r2SCAN+rVV10 predicts that the reaction [CHO2]* + MoO2Cl2 → Cl* + [CHO2]MoO2Cl* at a full inhibitor layer of HCOOH (bound by HCOOH + OH* → CHO2* + H2O; 4.5 per nm²), less one molecule per cell, on a-Al2O3 (7.2 OH/nm²) (lateral cell area: 1.11 nm²) (remark: one patch of a glass that a learned potential made; other bonds change too; the slab has a lower form) has an interatomic distance between the reacting molybdenum and oxygen atoms at the transition state of 2.14 angstrom, an interatomic distance between the reacting chlorine and aluminum atoms at the transition state of 2.26 angstrom and an interatomic distance between the reacting molybdenum and chlorine atoms at the transition state of 2.96 angstrom. LAK ΔSCF on r2SCAN geometries predicts that an In atom (with a share of the trapped electrons; neighbours O at 2.14, 2.20 and 2.38 Å; nearest metal Zn at 2.75 Å; 3.74 Å from the defect) at an O vacancy holding one H (charge -1; as H on metal; the missing O was bonded to 2 In and 1 Ga; nearest metals Ga at 1.7 Å, In at 1.9 Å, Ga at 3.3 Å, Zn at 3.6 Å and In at 3.7 Å) in a-InGaZnO4 (low density, 4.75 g/cc) (remark: not checked against measurements; a learned potential made the glass; it may ionize in a larger cell; metals trap two of the electrons, and in HSE06 such forms are almost never as stable as charge +1; without the cell's charged background, about 0.2 eV higher per unit of positive charge) has an EB(In 3d) − ⟨EB(In 3d, defect-free film)⟩ of -1.24 eV. PBEsol + transition-state theory with r2SCAN vibrations predicts that the Zr adatom on Al-terminated D023 Al3Zr(110) (unreconstructed surface, lowest-energy termination) (remark: the same calculation in r2SCAN missed its lab check on pure metals' adatoms; its lowest form is Zr on Al's site plus Al adatom) has a log10 D_defect (cm²/s) at 300 °C, ∥ [-110] of -11.9, a log10 of the surface mass-transport diffusivity δD (cm³/s) at 100 °C along [-110], stoichiometric crystal of -45.8, a log10 of the surface mass-transport diffusivity δD (cm³/s) at 300 °C along [-110], stoichiometric crystal of -33.2 and a log10 of the surface mass-transport diffusivity δD (cm³/s) at 400 °C along [-110], stoichiometric crystal of -29.7. ωB97M-V//ωB97X-D3(BJ) gives the gas-phase dissociation AlH2(OSiH3)⁻ → AlH(OSiH3) + H⁻ (remark: not checked against measurements) a dissociation energy at 0 K of 3.11 eV. DD-r2SCAN predicts that a substitutional S atom in Si (energetically preferred configuration in each charge state) has an elastic dipole P at charge +1, Fermi level at the valence band maximum, with Pij = P δij (positive for expansion of the host) of 0.0 eV. RPBE//r2SCAN+rVV10 predicts that the etch step *MoF2 + *F → MoF3(g) (the Mo is an adatom, and takes F from the terrace) on Mo(110) with 3.6 F per nm² on its terrace (1.12 nm² cell) (remark: not checked against measurements) has an activation barrier of 0.83 eV. RPBE//rev-vdW-DF2 predicts that the step in which adsorbed CH3N(CH)CH2CN(CH3)CH3 and adsorbed O react to give adsorbed CH3N(C)CH2CN(CH3)CH3 and adsorbed OH on Ni(111) (remark: not checked against measurements) has a ΔrE for separately adsorbed species of -0.39 eV. HSE06 on r2SCAN+rVV10 geometries gives polar orthorhombic (Pca21) HfO2 with Pb on 6.25% of the cation sites and compensating vacancies on 3.12% of the O sites (stress-free, one quasi-random Hf30Pb2O62 cell, uniform polarization reversal through the tetragonal structure) (remark: the tetragonal structure is distorted) a calculated band gap (at the transition state) of 4.12 eV. rev-vdW-DF2 predicts that RuO3(OH) adsorbed on CsCl-type RuSi(110) with Ru/Si termination has an adsorbate net charge from Bader charge analysis of -3.26 e, an adsorption-induced work function shift Δφ for a surface area of 0.97 nm² per adsorbate of 0.20 eV and a highest-frequency harmonic mode of the adsorbate of 3606 cm⁻¹. HSE06 on r2SCAN geometries predicts that an O atom (of a hydroxyl; neighbours In at 2.24 Å (which has 6 O), In at 2.26 Å (6 O), In at 2.27 Å (6 O); H at 0.996 Å; 1.0 Å from the defect) at interstitial H (charge -1; as a hydroxyl; nearest metals In at 2.9 Å, In at 2.9 Å, In at 2.9 Å, In at 3.0 Å and In at 3.0 Å) in amorphous In2O3 (remark: such values missed their lab check; a learned potential made the glass; it may ionize in a larger cell; metals trap two of the electrons, and in HSE06 such forms are almost never as stable as charge +1; includes a lasting rearrangement of the glass) has an electric quadrupole coupling constant C_Q of the O-17 nucleus of -5.02 MHz and an electric-field-gradient (EFG) asymmetry η of 0.16. ωB97M-V//ωB97X-D3(BJ) predicts that gaseous FeCl2(CO)4 (name: tetracarbonyldichloroiron) (remark: not checked against measurements) has an ionisation energy (vertical) of 9.23 eV, an adiabatic ionisation potential (AIP) of 8.96 eV, an E(neutral) − E(anion) with both at the neutral equilibrium geometry of 1.25 eV and a vertical detachment energy (VDE) of the anion of 2.94 eV. ωB97M-V//r2SCAN+rVV10 gives the reaction O-[C5H15N2Si]* + HfCl4 → O-HfCl3* + [C5H15N2Si]Cl at a full inhibitor layer of tris(dimethylamino)(methyl)silane (bound by SiMe(NMe2)3 + H* → SiC5H15N2* + C2H7N; 1.4 per nm²), less one molecule per cell, on amorphous SiO2 with 4.1 OH per nm² (1.45 nm² cell) (remark: not checked against measurements; one patch of a glass that a learned potential made; the slab has a lower form) an apparent activation energy relative to the separated reactants of 0.22 eV, an activation barrier from the adsorbed state of 1.81 eV, a ΔE, separated reactants → adsorbed products of -0.67 eV and an overall reaction energy, separated reactants to separated products of 0.53 eV. r2SCAN+rVV10 gives a stack of α-In2Se3-type Ga2Se3 (fourfold side down), α-In2Se3-type Ga2Se3 (fourfold side up) and α-In2Se3-type Ga2Se3 (fourfold side down) (bottom to top) in AbBcA BcAaB AbBcA stacking (bottom-up stacking notation, uppercase anions) (remark: not checked against measurements) a CBM weight on layer 2 from the bottom of 45 % and a CBM weight on layer 3 from the bottom of 37 %. DFT-HSE06 gives a Gd-for-In substitution in InP a shortest Gd–P bond length, q = 0 of 2.67 angstrom and a Gd displacement from the ideal lattice site, charge state 0 of 0.14 angstrom. scalar-relativistic PBE0 predicts that an isolated neutral Cl–Rh atom pair (lowest electronic state found, relative to the separated-atom limit) (remark: not checked against measurements) has a pair interaction energy at an interatomic distance of 0.25 Å of 8186.8 eV, a pair interaction energy at an interatomic distance of 0.3 Å of 5427.7 eV, a pair interaction energy at an interatomic distance of 0.35 Å of 3769.1 eV, a pair interaction energy at an interatomic distance of 0.4 Å of 2624.5 eV, a pair interaction energy at an interatomic distance of 0.45 Å of 1877.1 eV and a pair interaction energy at an interatomic distance of 0.5 Å of 1380.0 eV. r2SCAN+rVV10 predicts that the reaction Si-CH3 + HCl → Si-Cl + CH4 of one molecule with one Si-CH3 bond in hydrogenated amorphous silicon carbon nitride (SiCN:H) with 39 at.% H (model composition Si36N22C28H54) (lowest value found among bonds of this type) (remark: barely checked against measurements; the glass is a bond-switching model; probably about 0.2 eV too low, to judge by coupled cluster on molecules; a higher saddle may lie on the way) has an E(TS) − E(free molecule) − E(empty glass) of 0.57 eV. PBEsol ΔSCF on r2SCAN+rVV10 geometries gives an O atom (bonded to C and Si; one of 2 alike) of intact adsorbed Si(OEt)4 on hydroxyl-covered monoclinic HfO2(-111) with OH densities of 2.3 nm⁻² (terminal) and 2.3 nm⁻² (bridging) (adsorbate coverage of 0.76 per nm²) (remark: its lab check passed, but had no case like this) a binding energy Eb of the oxygen 1s level with respect to the vacuum level of the surface without adsorbates (calibrated to one measured line) of 536.47 eV and an EB(O 1s) − EB(substrate O 1s) of 1.12 eV. DFT-r2SCAN gives an O atom (bonded to 1 In and 2 Ga; 3.24 Å from the defect) at interstitial H (charge +1; as a hydroxyl; nearest metals Zn at 2.4 Å, In at 2.5 Å, Zn at 2.6 Å, In at 2.7 Å and Ga at 3.0 Å) in amorphous In-Ga-Zn-O (In:Ga:Zn = 4:2:3) (remark: not checked against measurements; a learned potential made the glass; without the cell's charged background, about 0.2 eV higher per unit of positive charge; with the core hole its sign may differ) an initial-state O 1s core-level binding energy shift relative to the O average in the defect-free film of -0.34 eV and an initial-state O 1s core-level binding energy shift relative to the same atom in the defect-free structure of 0.07 eV. r2SCAN+rVV10 predicts that a Fe interstitial in wurtzite CdS has a Q_Bader(Fe), q = +2 of 0.97 e and a Q_Bader(Fe), q = +1 of 0.68 e. ωB97M-V/SMD//B3LYP-D4 gives the first intermediate in the aqueous cleavage of the Si-O bond of Si(OSiH3)2F-OSiH3 (a cluster model of SiO2) by HF with H3O⁺ (3 further explicit waters, etchant at 1 mol/L, its parts already together, associative path; at this point: adduct) a Wiberg bond order between the central Si and the leaving O of 0.63, a charge of the central Si in Knizia's intrinsic atomic orbital scheme of 1.94 e and a leaving-oxygen IAO charge of -0.97 e. one-shot HSE06 on r2SCAN+rVV10 orbitals and geometries gives free-standing wz-ZnO(0001) (bulk space group P6_3mc, thickness of 3 cation layers) ((2×2) surface cell, OH⁻ on the positive face and H⁺ on the negative face, 2 of each added per 36 Å²) (remark: not checked against measurements; rough, as the bare film leaves this phase) an adsorption energy ΔE_ads of H2O on the bare slab, normalized per pair of surface charges added (negative if stabilizing) of -1.058 eV. optB88-vdW//r2SCAN+rVV10 gives tricarbonyl(1,3-cyclohexadiene)ruthenium adsorbed on clean Pt(111) (lateral cell area: 1.07 nm²) (remark: not checked against measurements; its electronic state is in doubt; the adsorbed molecule has a nearly broken bond) an adsorption energy of the intact molecule, negative when bound of -2.49 eV. DFT-HSE06 gives interstitial C in monoclinic ZrO2 in P21/c (charge +3, spin 1/2, about C1 symmetry, nucleus: Zr with 7 O at 2.02 to 2.37 Å, 4.56 Å from the atom with the most spin) (remark: this charge is never the stable one) a ⁹¹Zr quadrupole coupling constant CQ of -38.9 MHz, an EFG asymmetry (Vxx − Vyy)/Vzz of 0.30, a local spin population from Voronoi analysis of 0.005 electrons, a net s-electron spin within the atom's projector augmented-wave sphere of 0.001 electrons and a d-projected spin magnetization within the atom's PAW sphere of 0.004 electrons. DD-r2SCAN predicts that a Si vacancy next to a Ga-for-Si substitution in zinc blende SiGe (chemically ordered alloy, total spin moment of 1 μ_B in the -2 charge state and 0 μ_B in the -3 charge state) (remark: the same atoms are lower as another defect; the pair isn't bound at some charges; such barriers missed their lab check, and real ones can be far lower) has a classical electron capture barrier at charge -2 from the configuration coordinate diagram of 0.01 eV, a non-radiative electron-capture barrier by Marcus theory, starting from charge state -2 of 0.01 eV and a non-radiative hole-capture barrier by Marcus theory, starting from charge state -3 of 1.53 eV.